DFT results

Crystal & Case & Functional & Remark & Average length of the stretching bonds [Å] \\
\hline
α-cristobalite SiO2(101) with 4.9 single silanols per nm² & band of the O-H stretch of weakly hydrogen-bonded OH bonded to Hf and Si (one mode per cell) at the reacting site after the step In-O-H* + HfCl4 → In-O-HfCl3* + HCl (earlier: InMe3 binds at O-H and loses Me as CH4, then H2O replaces the grafted group's Me with OH, releasing CH4 (twice)), 1.6 nm² cell & DFT-PBEsol & another conformer than in r2SCAN+rVV10; the product may have lower forms & 1.010 \\